## Al₂O₃/GaN(0001) stack, Al atom (bonded to 3 O at 1.68 to 1.73 Å; 2.0 Å from the defect's centre; 4.6 Å into the amorphous Al2O3 from the interface at the Ga face (0001) of GaN) at an O vacancy (charge +2; 4.8 Å into the amorphous Al2O3 from the interface at the Ga face (0001) of GaN) in a stack
PBEsol ΔSCF on HSE06 geometries results
remark: atoms' shifts narrowly missed their lab check; one small model of the interface; the glass has partly ordered; includes a wider rearrangement of the stack; a final state kept from drawing electrons into an empty level; the frozen core made Al's shifts 12% off in test molecules
final-state relaxation component of the aluminum 2p photoemission shift from the average line inside the amorphous Al₂O₃ before the defect is introduced: 0.03 eV

## non-crystalline Al₂O₃ layer over a non-crystalline SiO₂ underlayer, Al atom (bonded to 4 O at 1.73 to 1.78 Å; 4.8 Å from the defect's centre; 0.9 Å into the amorphous Al2O3 from the interface) at interstitial H (charge -1; 0.5 Å into the amorphous Al2O3 from the interface) in a stack
PBEsol ΔSCF on HSE06 geometries results
remark: atoms' shifts narrowly missed their lab check; one small model of the interface; includes a wider rearrangement of the stack; the frozen core made Al's shifts 12% off in test molecules
final-state relaxation component of the aluminum 2p photoemission shift from the average line inside the amorphous Al₂O₃ before the defect is introduced: 0.17 eV